Simulation summary

wurtzite AlN, pair made of a zinc substitutional on aluminum and a calcium substitutional on aluminum (Zn_Al–Ca_Al), charge +1, spin 3/2, about Cs symmetry, nucleus: Al with 4 N at 1.86 to 1.90 Å, 1.9 Å from the atom with the most spin, mean of 2 alike, the lower in isotropic coupling's size of 2 such; HSE06 (remark: a state with opposed spins is lower; the ground state is unsure; the isotropic part lacks core polarization); isotropic ²⁷Al hyperfine coupling a: -9.21 MHz; axial ²⁷Al hyperfine coupling b (A∥ = a + 2b): 0.31 MHz
α-Al2O3 (R-3c), pair made of a vacant aluminum site and a hafnium substitutional on aluminum (Va_Al–Hf_Al), charge -3, spin 1/2, about C1 symmetry, nucleus: Al with 6 O at 1.81 to 2.03 Å, 3.57 Å from the atom with the most spin; HSE06 (remark: the isotropic part lacks core polarization); isotropic ²⁷Al hyperfine coupling a: 25.7 MHz; axial ²⁷Al hyperfine coupling b (A∥ = a + 2b): 1.10 MHz
4H-SiC (P63mc), Al on Si's site next to C on Si's site, 4H polytype, charge 0, spin 1/2, on the quasi-cubic site of Si and the quasi-cubic site of Si, about C1 symmetry, nucleus: Al with 4 C at 1.95 to 2.16 Å, part of the defect, 2.16 Å from the atom with the most spin; PBEsol on HSE06 geometries (remark: the isotropic part lacks core polarization); isotropic ²⁷Al hyperfine coupling a: -13.2 MHz; axial ²⁷Al hyperfine coupling b (A∥ = a + 2b): 7.00 MHz